Computed values

rhombohedral strontium manganese oxide (Sr3Mn2O8) (space group #166), at the lattice parameters of Ba3Mn2O8 / HSE06 / magnetic moment 0.31 μ_B/atom
Sn3GeS8, sheet, +3% uniaxial strain along a shortest lattice vector / PBEsol / a-axis length 3.688 Å / lattice constant b 12.32 Å / avg. NN distance rNN 2.497 Å / thickness d from the bottommost to the topmost atom 3.017 Å / shortest bond length from S to its first coordination sphere 2.381 Å / longest center-to-vertex distance in the S coordination polyhedron 2.582 Å